Simulation summary

According to PBEsol, MgZnW2O8 (P2) has a CBM effective mass of 1.73 m_e.

According to SCAN, CaSnAs2O8 (C2/m) has a CBM effective mass of 0.44 m_e.

At the rev-vdW-DF2 level, Bi6S2Se2Te5 (C2/m) shows a CBM effective mass of 0.12 m_e.

According to MS0, AgCdAlTe3 (Cm) (-0.8% biaxial strain in the (001) plane) has a CBM effective mass of 0.11 m_e.